Simulation summary

r²SCAN+rVV10 run on AbC BcA stacking configuration of parallel bilayer PtS₂, stacking sequence read from the bottom up, capital letters denote anions (remark: not checked against measurements) finished: interlayer sliding energy measured from the AbC AbC registry = 20.43 meV per unit cell
B2GP-PLYP-D3(BJ)//ωB97X-D3(BJ) run on gas-phase dissociative electron attachment e⁻ + SiCl(OMe) → SiCl⁻ + OCH3 (remark: not checked against measurements) finished: thermochemical threshold at 0 K = 3.64 eV
optB86b-vdW on r²SCAN geometries run on tetragonal IrO₂ (P4₂/mnm), ruthenium diffusion via vacancies, replacing iridium, with an iridium-site vacancy as its partner (remark: not checked against measurements) finished: solute–vacancy binding energy (positive = attractive) = 0.02 eV
transition-state theory on HSE06-D3(BJ)//r²SCAN+rVV10 run on amorphous SiO2 with 4.1 OH per nm², reaction O-H* + MoCl5 → O-MoCl4* + HCl at a full inhibitor layer of ethanol (bound by EtOH + OH* → C2H5O* + H2O; 3.4 per nm²), 1.45 nm² cell, gas at 10 Pa (remark: not checked against measurements; one patch of a glass that a learned potential made; the slab has a lower form; with estimated vibrations) finished: log k (base 10, k in s⁻¹) for the surface reaction from the adsorbed state at 400 °C = -2.4
rev-vdW-DF2//r²SCAN+rVV10 run on Ru(0001) slab, initially bare, with F surface coverage of 1.3 atoms per square nanometre, in-plane supercell area: 0.76 nm2 (remark: r2SCAN+rVV10 missed its lab check on level shifts) finished: φ = 5.41 eV, change in work function from the unmodified surface = 0.17 eV
LC-ωPBE-D3(BJ)/SMD//B3LYP-D4 run on aqueous Si–Si bond cleavage in SiH(SiH₃)₂-SiH₃ (a cluster model of silicon) by H2O with the assistance of H₃PO₄, 3 additional explicit H₂O, etchant at 1 mol L⁻¹, associative reaction path (remark: this method missed its lab check; the change with temperature is unreliable) finished: decadic logarithm of the Eyring–Polanyi rate per bond in s⁻¹ at 80 °C with etchant at 1 mol dm⁻³ = -14.1, decadic logarithm of the Eyring–Polanyi rate per bond in s⁻¹ at 160 °C with etchant at 1 mol dm⁻³ = -11.0
r²SCAN+rVV10 with HSE06 band edges run on cristobalite-like GeSe₂ (I4̄2d), carbon at an interstitial site (Cᵢ) (remark: a lower state may be missing; a charge may not be stable) finished: max. stable charge state q = 2 e, lowest stable charge state = -2 e
one-shot HSE06 on r²SCAN+rVV10 orbitals and geometries run on polar o-phase (Pca21) HfO₂ (110) film with 8 layers of metal ions and vacuum on both sides, P ∥ c, 2 × (O → 2 F) per face, 36 Å² cell (remark: not checked against measurements) finished: E_surf (mean of both faces, relative to the crystal and free HF and H2O at 0 K) = -0.51 J m⁻², total energy referenced to the monoclinic (P21/c) bulk crystal and isolated HF and H₂O at T = 0 K = -72.1 meV per cation, bulk energy of the parent phase with respect to monoclinic P21/c bulk = 71.9 meV per cation, oxygen-to-fluorine substitution energy of the bare film per O replaced by 2 F (reactant HF, byproduct H₂O, negative if favorable) = -2.480 eV, ionization energy shift with respect to the bare film (referenced to the bulk band edge, average of both faces) = 3.49 eV